Within DFT (r2SCAN), Ca2ZnAl2 (C2/m) is found to have a modulus of elasticity in shear of 28.0 GPa, a modulus of elasticity in tension of 69.9 GPa, a ν of 0.25, a ρ_calc of 2.75 g cm⁻³, a bulk modulus of 46.1 GPa and a Ranganathan–Ostoja-Starzewski anisotropy index of 0.15.